Computed values

bare hexagonal La2O3(0001), surface O atom (bonded to La, and to C of the adsorbate; 1.8 Å above the adsorbate-free surface's top heavy atom) beside intact adsorbed Mo(CO)6, coverage 0.83 per nm²; r²SCAN ΔSCF on r²SCAN+rVV10 geometries (remark: its lab check passed, but had no case like this; the substrate's O line converged slowly; a bond of the surface opens; a little less sure, as it converged slowly); O 1s relative binding energy (substrate line set to zero): 2.21 eV; O 1s final-state shift vs. the substrate line: 0.96 eV
monoclinic HfO2(001) on amorphous SiO2, O atom (bonded to 4 Hf at 2.06 to 2.26 Å; 2.6 Å from the defect's centre; 2.4 Å into the monoclinic HfO2 from the interface) at an O vacancy (charge -2; 3.5 Å into the monoclinic HfO2 from the interface) in a stack; HSE06 ΔSCF (remark: atoms' shifts narrowly missed their lab check; one small model of the interface); O 1s core-electron binding energy (CEBE) minus its mean inside the monoclinic HfO2 without the defect: 0.11 eV